DFT results

According to DD-RSH-CAM, Al-site Ni in MgAl2O4 spinel (Fd-3m, no. 227) has a shortest Ni–O bond length, q = +1 of 1.89 Å, a Ni off-site displacement, q = +1 of 0.00 Å, a shortest Ni–O bond length, q = 0 of 1.96 Å, a Ni off-site displacement, q = 0 of 0.00 Å, a shortest Ni–O bond length, q = -1 of 2.06 Å and a Ni off-site displacement, q = -1 of 0.00 Å. According to DD-RSH-CAM, Ni on Hf's site in HfO2 (P42/nmc) has a shortest Ni–O bond length, q = +6 of 1.82 Å, a Ni off-site displacement, q = +6 of 0.58 Å, a shortest Ni–O bond length, q = +5 of 1.81 Å, a Ni off-site displacement, q = +5 of 0.54 Å, a shortest Ni–O bond length, q = +3 of 1.89 Å and a Ni off-site displacement, q = +3 of 0.40 Å.